SnK2Te3 (space group Cmce) was studied in r2SCAN + SOC, where its r2SCAN gap with the coupling equals 1.07 eV.
Within DFT (r2SCAN), Pt3Ni (space group I4/mmm) is found to have a resistivity times mean free path along worst axis of 7.70 ×10⁻¹⁶ Ω m² and a spin polarisation of current of -10 %.
Within r2SCAN+rVV10 shifted to the HSE06 gap, C10H8Er2N4O14S (space group C2/c) is found to have a refractive index at 589 nm (at 31° from a) of 1.56, a refractive index at 589 nm (along b) of 1.82 and a refractive index at 589 nm (at 14° from c) of 1.86.
Within DFT (r2SCAN), PuAc3Rb3O8 (space group R-3m) is found to have a net moment of 0.27 μB/atom.